Calculated properties

Crystal  System  Method  Remark  Position of the 0/-1 charge transition level relative to the valence-band maximum of 4H-SiC [eV]
C dangling bond (backed by three Si, a C adatom over a second-layer C) with N in place of the C near the interface of SiO2 on the polar faces of 4H-SiC  0.4 Å into the amorphous SiO2 from interface 1, the Si face, (0001), of 4H-SiC against SiO2  HSE06 hybrid DFT  one site in one model; a metastable level; includes a wider rearrangement of the stack; the carrier is trapped on other atoms nearby; this method missed its lab check  2.08